With HSE06 on r2SCAN geometries, we obtain for an O atom (bonded to 2 Ga and 1 Zn; 3.42 Å from the defect) at an O vacancy (charge +2; the missing O was bonded to 1 Ga and 2 Zn; nearest metals Zn at 1.9 Å, Ga at 2.1 Å, Zn at 2.6 Å, Zn at 2.8 Å and Zn at 3.3 Å) in amorphous InGaZnO4 (remark: such values missed their lab check; a learned potential made the glass) a ¹⁷O QCC (C_Q) of 4.83 MHz.